Computed values

We ran r²SCAN + spin-orbit coupling on ZrNiPt₆ (C2/m, #12) and found that its orbital moment of Ni with magnetisation in the [−0.44 0 1] direction is 0.031 μ_B and its Ni orbital moment for magnetization along the b axis is 0.033 μ_B.
We ran r²SCAN + spin-orbit coupling on RhPd₂Pt (P4/mmm, #123) and found that its Rh orbital moment for magnetization along the c axis is 0.107 μ_B, its Pd orbital moment for magnetization along the c axis is 0.035 μ_B, its Pt orbital moment for magnetization along the c axis is 0.056 μ_B, its orbital moment of Rh for a-axis magnetisation is 0.105 μ_B, its orbital moment of Pd for a-axis magnetisation is 0.026 μ_B and its orbital moment of Pt for a-axis magnetisation is 0.080 μ_B.
When MnV(PO4)2(OH)2 (P-1) is calculated with r²SCAN + spin-orbit coupling, the orbital moment of Mn with magnetisation in the [0.03 1 −0.82] direction is -0.016 μ_B, the orbital moment of V with magnetisation in the [0.03 1 −0.82] direction is -0.018 μ_B, the orbital moment of Mn with magnetisation in the [−0.52 1 0.62] direction is -0.016 μ_B and the orbital moment of V with magnetisation in the [−0.52 1 0.62] direction is -0.019 μ_B.
When V₅Cr (Cmmm, #65) is calculated with r²SCAN + spin-orbit coupling, the Cr orbital moment for magnetization along the b axis is -0.005 μ_B.
When TiMnRu₂ (Fm3̄m, #225) is calculated with r²SCAN + spin-orbit coupling, the orbital moment μL of Mn with magnetisation parallel to [1 1 1̄] is 0.026 μ_B, the orbital moment μL of Ru with magnetisation parallel to [1 1 1̄] is 0.003 μ_B, the orbital moment μL of Mn with magnetisation parallel to [1 1̄ 0] is 0.027 μ_B and the orbital moment μL of Ru with magnetisation parallel to [1 1̄ 0] is -0.001 μ_B.
We ran r²SCAN + spin-orbit coupling on LaVSn (P4/nmm, #129) and found that its orbital moment of La for a-axis magnetisation is -0.014 μ_B.
We ran r²SCAN + spin-orbit coupling on CrAu₃ (Pmmn, #59) and found that its Cr orbital moment for magnetization along the b axis is -0.031 μ_B and its orbital moment of Cr with magnetisation in the [−0.04 0 1] direction is -0.028 μ_B.
We ran r²SCAN + spin-orbit coupling on SrCa₂VF₈ (P2/m, #10) and found that its orbital moment of V with magnetisation in the [1 0 −0.31] direction is -0.032 μ_B.
When Co2Pt3 (I4/mmm) is calculated with r²SCAN + spin-orbit coupling, the Co orbital moment for magnetization along the c axis is 0.099 μ_B and the orbital moment of Co for a-axis magnetisation is 0.057 μ_B.
We ran r²SCAN + spin-orbit coupling on TiMnPt2Ga2 (P-3m1) and found that its Ti orbital moment for magnetization along the c axis is -0.023 μ_B, its Mn orbital moment for magnetization along the c axis is 0.027 μ_B, its Pt orbital moment for magnetization along the c axis is 0.017 μ_B, its Ga orbital moment for magnetization along the c axis is -0.004 μ_B and its orbital moment of Mn for a-axis magnetisation is 0.012 μ_B.
When GdO₂ (C2/m, #12) is calculated with r²SCAN + spin-orbit coupling, the orbital moment of Gd with magnetisation in the [1 0 0.02] direction is 0.015 μ_B and the Gd orbital moment for magnetization along the b axis is 0.016 μ_B.
When FeO(SO₄) (C2/c, #15) is calculated with r²SCAN + spin-orbit coupling, the orbital moment of Fe with magnetisation in the [1 0 0.42] direction is 0.005 μ_B and the Fe orbital moment for magnetization along the b axis is 0.011 μ_B.